DFT results

formula; space group; functional; conduction-band effective mass [m_0]; expt.
GaSe; No. 12; r²SCAN+rVV10; 0.31; GaSe (phase not stated): electron mass 0.3 m_e (along c, direct-gap conduction band minimum)
HfS3; No. 11; DFT (r2SCAN); 0.65; -
Ba2CdWO6; No. 146; DFT (r2SCAN); 1.28; -
InTe; P63/mmc; r²SCAN+rVV10; 0.28; InTe (tetragonal, I4/mcm): electron mass 0.09 m_e
BaSr2SiO; Imma; DFT (r2SCAN); 0.57; -
CrAsO4; No. 65; DFT (r2SCAN); 0.71; -
K5AgBi2; No. 166; r²SCAN+rVV10; 0.16; -
KNbN2; Pbca; DFT (r2SCAN); 1.19; -
Rb2TlH3S3; Cm; DFT (r2SCAN); 0.53; -
NaSH; No. 11; r²SCAN+rVV10; 0.54; -
Na2Pb2O3; No. 161; DFT (r2SCAN); 0.93; -
PtGeS; Pca21; r²SCAN+rVV10; 0.27; -
AlPO4; No. 63; DFT (r2SCAN); 0.46; -
Tl2SnCl6; No. 225; r²SCAN+rVV10; 0.45; -
Zn3WO6; No. 146; DFT (r2SCAN); 1.10; -
chalcopyrite BeCN2; No. 122; DFT (r2SCAN); 0.39; -